Computed values

According to rev-vdW-DF2, the band of the Hf-N stretch of NH bonded to Hf and Si (mixed with the skeletal bend at Si bonded to N and three Si; one mode per cell) at the reacting site after the step N-H* + HfCl4 → N-HfCl3* + HCl on Si(100)-(2×1):H,NH₂ (one of each per dimer, NH₂ at the same end of every dimer in a row) (lateral cell size 1.2 nm²) (remark: not checked against measurements; the product may have lower forms) has an IR intensity per cell from the dynamic dipole normal to the surface of 0.1 km/mol. According to r2SCAN+rVV10, the band of the Hf-O stretch of OH bonded to Hf (mixed with the Zr-O stretch of O bonded to Hf and Zr; one mode per cell) at the reacting site after the step Hf-O-H* + ZrCl4 → Hf-O-ZrCl3* + HCl (earlier: HfCl4 binds at O-H and loses Cl as HCl, then H2O replaces the grafted group's Cl with OH, releasing HCl (three times)) on α-cristobalite SiO₂(101) surface with 4.9 single silanol groups per nm² (lateral cell size 1.6 nm²) (remark: not checked against measurements; the product may have lower forms) has an IR intensity per cell from the dynamic dipole normal to the surface of 12 km/mol.